Relaxed structures from a DFT study of the gas-phase ligand exchange SnHCl + AlH3 → SnH2 + AlH2Cl

They can include metastable forms and fragments. Learned potentials proposed many of the starting structures.

The products' complex (1 Al, 1 Cl, 4 H and 1 Sn atoms, singlet), relaxed in ωB97X-D3(BJ):
7
pbc="F F F"
Sn 1.066 -1.465 0.722
Cl -0.621 2.361 1.187
H 0.578 -1.996 -0.889
Al -0.431 0.735 -0.14
H -1.108 0.767 -1.556
H 1.242 0.289 -0.121
H -0.725 -0.691 0.798

The reactants' complex (1 Al, 1 Cl, 4 H and 1 Sn atoms, singlet), relaxed in ωB97X-D3(BJ):
7
pbc="F F F"
Sn 1.215 -0.509 1.373
Cl -0.813 -0.708 2.573
H 0.519 1.076 0.41
Al -0.212 0.306 -0.963
H 0.345 -1.186 -0.272
H -1.784 0.413 -0.921
H 0.73 0.608 -2.199
